Within r2SCAN meta-GGA, interstitial F in amorphous InGaZnO4 of low density (5.53 g/cm³) (charge -1, as a fluoride ion, with F bonded to Zn at 1.98 Å, In at 2.09 Å) (remark: a learned potential made the glass) is found to have a highest harmonic wavenumber of the defect's atoms, with the host held of 461 cm-1 and a Bader charge of that F of -0.79 e.